Compound & Symmetry & experiment & Functional & Enthalpy of formation [eV atom⁻¹] \\
\hline
hexagonal caesium tetrafluoroaluminate & #189 & - & r2SCAN+rVV10 & -3.7 \\
tetragonal SnTe$_3$ & #123 & - & r2SCAN+rVV10 & -0.1 \\
Pd7Ge & Fm-3m & - & r²SCAN & -0.2 \\
CaMg4Zn & Pmma & - & r²SCAN & -0.1 \\
orthorhombic AlMgSi & #62 & - & r²SCAN & 0.0 \\
orthorhombic AlGa$_2$N$_3$ & #36 & - & rev-vdW-DF2 & -0.9 \\
hexagonal PtBaSb & #187 & - & r²SCAN & -1.1 \\
hexagonal InPtSc & #189 & - & r²SCAN & -1.0 \\
monoclinic ScBiS$_2$ & #15 & - & r2SCAN+rVV10 & -1.4 \\
TbCr$_6$Ge$_6$ & Amm2, #38 & - & r²SCAN & -0.2 \\
orthorhombic SBTi & #63 & - & HSE & -2.3 \\
trigonal Sb$_2$Se & #164 & - & optB86b-vdW & -0.1 \\
hexagonal Pb$_3$Y$_5$ & #193 & formation enthalpy = -535.2 kJ/mol (direct isoperibol calorimetry) & r²SCAN & -0.7 \\
Ba2MnZn2Sb2O2 & I4/mmm & - & r²SCAN & -1.4 \\
monoclinic Al$_2$Zn$_2$S$_5$ & #4 & - & r2SCAN+rVV10 & -1.1 \\
cubic InCu$_4$Zr & #216 & - & r2SCAN+rVV10 & -0.2 \\
orthorhombic GaTi$_6$Sb & #38 & - & r²SCAN & -0.4 \\
tetragonal HfSc$_4$N$_4$ & #87 & - & r²SCAN & -1.9 \\
cotunnite-type calcium difluoride & - & CaF2 (Fm-3m): formation enthalpy = -1215 kJ/mol, or -4.198 eV/atom (298.15 K) & r²SCAN & -4.2 \\
tetragonal Sn$_2$ZnHgAs$_4$ & #82 & - & r2SCAN+rVV10 & -0.1 \\
ZnSnSbP & Cc & - & r2SCAN+rVV10 & -0.1 \\
monoclinic FeRb$_3$O$_3$ & #12 & - & r²SCAN & -1.6 \\
tetragonal chromium antimonate & #109 & - & r2SCAN+U & -2.0 \\
tetragonal Ga$_2$MgSiN$_4$ & #121 & - & r2SCAN+rVV10 & -1.0 \\
hexagonal VHfB$_4$ & #191 & - & r²SCAN & -0.9 \\
trigonal SnBiLiTe$_3$ & #156 & - & r2SCAN+rVV10 & -0.5 \\
tetragonal ZnCu$_2$SiTe$_4$ & #82 & - & HSE06+D3 & -0.2 \\
orthorhombic Nd$_3$NS$_3$ & #62 & - & r2SCAN+rVV10 & -2.3 \\
scheelite LuLF & - & - & PBE0 & -3.9 \\
rhombohedral Mg$_3$Si$_9$B$_{36}$C & #160 & - & r²SCAN & -0.1 \\
tetragonal yttrium vanadate & #141 & - & PBE0 & -3.2 \\
calcio-olivine (C2S) & - & formation enthalpy = -2253 kJ/mol (γ, 298 K) & r²SCAN & -3.3 \\